Task: estimate the LDA result for C10H6F6N2O2 in P-1, triclinic (at 2 GPa).
Answer: electron effective mass m* 1.86 mₑ